First-principles data

formula & space group & system & theory & remark & result \\
\hline
monoclinic C$_{6}$Cr$_{3}$Nb$_{2}$VW$_{2}$ & Pm, #6 & - & MACE-MPA-0 (machine-learned potential) & doubtful: the cell and its end members may not have kept one structure & E$_{mix}$ (ref. WNbV$_{2}$C$_{3}$ and WNbCr$_{2}$C$_{3}$, both R3m) -20.67 meV per atom \\
tetragonal Np & P4/nmm, #129 & (100) face, 11.4 Å film & LDA+SOC & - & density of electronic states g(E) within roughly 0.2 eV on either side of the Fermi level 3.106 states/eV per atom \\
tetragonal Pt$_{8}$Ru & I4/mmm, #139 & - & DFT-r2SCAN & - & ρ 20.25 g/cm^3 \\
AlCo$_{3}$Sc$_{2}$ & - & (10-10)-oriented slab, about 9 Å thick (on the ordered crystal's own axes) & DFT-PBEsol & - & density of electronic states g(E) within roughly 0.2 eV on either side of the Fermi level 1.215 states/eV per atom; spin polarisation of the electronic states near the Fermi level -17.48 %; maximum atom-resolved spin moment 0.939 μ_B \\
rhombohedral S$_{2}$SeY$_{4}$ & R-3m, #166 & (10-11) face, 10.0 Å film & DFT-HSE06 & - & work function φ 3.35 eV \\
monoclinic As$_{3}$Ba$_{2}$P$_{3}$ & Cm, #8 & - & DFT-HSE06 & - & V/N 26.5 Å^3/atom \\
Bi2AsS2 & C2/m & (010) surface, 8.1 Å film & HISS & doubtful: it includes the strain energy of another functional's geometry & specific surface energy 0.59 J/m² \\
trigonal Cl$_{6}$CsLiSn & P312, #149 & (11-20) face, 6.5 Å film & DFT-HSE06 & - & mean distance to the closest neighbouring atom 2.498 angstrom; slab thickness between the outermost nuclei 7.323 angstrom; shortest interatomic contact 2.343 angstrom \\
tetragonal Si$_{2}$Ti$_{2}$V & P4/mbm, #127 & (100) face, 12.9 Å film & DFT-r2SCAN & doubtful & work function φ 4.03 eV \\
tetragonal SnTi$_{2}$ & I4/mmm, #139 & - & BEEF-vdW & - & density of electronic states g(E) within roughly 0.2 eV on either side of the Fermi level 1.165 states/eV per atom; mean Fermi speed 1.808 10⁵ m/s \\
In2Au2Sn & P-3m1 & (0001) surface, 12.8 Å film & DFT-HSE06 & - & calculated energy gap 0.00 eV \\
orthorhombic AuCuEuGe$_{2}$ & F222, #22 & - & SevenNet-l3i5 (machine-learned potential) & - & E$_{mix}$ (ref. EuCu$_{2}$Ge$_{2}$ and EuAu$_{2}$Ge$_{2}$, both I4/mmm) 6.278 meV per atom \\
rhombohedral PbTe$_{2}$Zn & R3m, #160 & 2D form, 1 layer & sX-LDA & - & calculated minimum direct band gap 1.828 eV \\
rhombohedral Cr$_{3}$N$_{7}$Ti$_{2}$Zr$_{2}$ & R3m, #160 & - & DFT-PBEsol & - & enthalpy of formation -1.27 eV atom⁻¹ \\
Y4GaTeSe2 & P2/m & neutral Ga-on-Se antisite (site 2 of 2), 32-atom cell & r2SCAN+SOC & - & density of electronic states g(E) within roughly 0.4 eV on either side of the Fermi level 0.346 states/eV per atom \\
trigonal MgRh$_{3}$Y$_{2}$ & P-3m1, #164 & (10-10) face, 4.0 Å film & DFT-HSE06 & doubtful & density of electronic states g(E) within roughly 0.2 eV on either side of the Fermi level 0.354 states/eV per atom \\
rhombohedral AlN$_{4}$Sc$_{2}$Y & R-3m, #166 & neutral antisite aluminum on the scandium sublattice, 32-atom cell, from the pure elements & DFT-HSE06 & doubtful: it includes the strain energy of another functional's geometry & formation energy 2.40 eV \\
tetragonal Br$_{2}$F$_{4}$Rb$_{2}$Se & I4/mmm, #139 & neutral interstitial selenium, 36-atom cell, from the pure elements & DFT-r2SCAN & - & formation energy 1.13 eV \\
monoclinic Cd$_{2}$HgMg$_{3}$S$_{6}$ & Cm, #8 & cadmium-site gold (site 2 of 2), 1 in 6 & DFT-PBEsol & - & net μ$_{spin}$ per cell 0.999 μ_B; maximum atom-resolved spin moment 0.226 μ_B \\
hexagonal S$_{8}$TaV$_{2}$W & P-6m2, #187 & neutral antisite sulfur on the vanadium sublattice, 36-atom cell & optPBE-vdW & - & density of electronic states g(E) within roughly 0.4 eV on either side of the Fermi level 0.405 states/eV per atom; spin polarisation of the electronic states near the Fermi level -5.66 %; net μ$_{spin}$ per cell 4.32 μ_B; maximum atom-resolved spin moment 0.863 μ_B \\
trigonal Al$_{5}$As$_{5}$GaSb & P3m1, #156 & neutral antisite arsenic on the aluminum sublattice (site 1 of 5), 48-atom cell, from the pure elements & DFT-r2SCAN & - & formation energy 2.54 eV \\
tetragonal AlSc$_{2}$Y & P4mm, #99 & - & PET-OMat-S (machine-learned potential) & - & elastic stiffness constant C$_{44}$ 51.01 GPa; isotropic Poisson ratio (VRH) 0.274; polycrystalline P-wave velocity 5.209 km/s; transverse acoustic velocity v$_{T}$ in polycrystalline form 2.907 km/s; Θ$_{D}$ (elastic) 332.9 K \\
monoclinic S$_{3}$Sb$_{2}$ & P2$_{1}$/m, #11 & 2D form, 3 layers & r2SCAN+D3(BJ) & - & hole effective mass (harmonic mean over directions) 0.205 m₀ \\
tetragonal Fe$_{2}$P$_{2}$Sr & I4/mmm, #139 & (101) face, 7.1 Å film & PBEsol+DMFT & - & maximum long-time d-shell magnetic moment in the paramagnetic phase 1.487 μ_B; largest instantaneous d-electron local moment 2.070 μ_B; m*/m$_{band}$ 3.028 \\